Calculated properties

The (110) surface of zinc-blende CdSe [F-43m] (6.6 Å film) was studied in DFT-LDA, where its calculated bandgap energy equals 1.58 eV. In the lab, bulk CdSe (zincblende, F-43m) shows a band gap of 1.7 eV (300 K).
Neutral V_Te (next to 6 Sb) in a sheet of GST124 (GeSb₂Te₄) (28-atom cell, from the pure elements) was studied in BLYP (remark: doubtful: it includes the strain energy of another functional's geometry), where its defect formation energy equals 1.14 eV.
Within revPBE+D3, a sheet of Sb4S3Te3 [Cm] (1 layer) (remark: doubtful) is found to have an ionization energy of 5.65 eV.
Within DFT-LDA, the (110) surface of HfTiN2 [P4/mmm] (6.5 Å film) is found to have a mean nearest-neighbor separation of 2.107 Å, a film thickness (nucleus to nucleus) of 4.487 Å and a shortest nearest-neighbor distance of 1.985 Å.
Within DFT (PBEsol), a (100)-oriented surface of Fe₃PtNi₂ [#12] (3.8 Å film) is found to have a total magnetic moment per atom of 1.71 Bohr magnetons per atom.
Within PET-OMat-S (machine-learned potential), Rh₂CdSn [#225] is found to have a volume per atom of 16.9 A^3/atom.
TiW₄ [#166] was studied in DFT (PBE), where its volume per atom equals 16.0 A^3/atom.
Within SCAN, a slab cut parallel to the (001) plane of vanadium disilicide (VSi₂) (about 10 Å thick, with Ta for the outermost V) is found to have a density of electronic states g(E) within roughly 0.2 eV on either side of the Fermi level of 0.589 states/eV per atom.
Within PET-OMAD-S (machine-learned potential), neutral Hᵢ in HfW₅N₆ [#162] (36-atom cell, from the pure elements) is found to have a defect formation energy of 1.59 eV.
Within DFT (PBE), a (001)-oriented surface of cubic rubidium borohydride [#216] (17.4 Å film) is found to have an electron affinity χ of 0.91 eV.
Within MACE-MPA-0 (machine-learned potential), the (001) surface of NiNbO4 [P2/c] (5.0 Å film) is found to have a surface formation energy of 0.99 J m-2.
Hf2TiCo3Ge2Si [Pm] was studied in MACE-MPA-0 (machine-learned potential), where its E_f equals -0.68 eV/atom.
Within MACE-MPA-0 (machine-learned potential), ZrTiSe₂S₂ [#65] is found to have a volume per atom of 22.9 A^3/atom.
Within DFT (PBEsol), a (010)-oriented surface of SnSi₃ [#42] (9.6 Å film, hydrogen-capped) is found to have an ionization energy of 4.52 eV.
Within r2SCAN meta-GGA, neutral V_Ge (site 2 of 2) in SnGe₂Si₃N₈ [#6] (28-atom cell) is found to have a total spin magnetic moment of the cell of 4 Bohr magnetons and a largest local magnetic moment (spin contribution) of 0.635 Bohr magnetons.
Within DFT (PBE), a (112̄0)-oriented surface of WSiC₂ [#156] (6.2 Å film) is found to have a vacuum work function of 4.85 eV.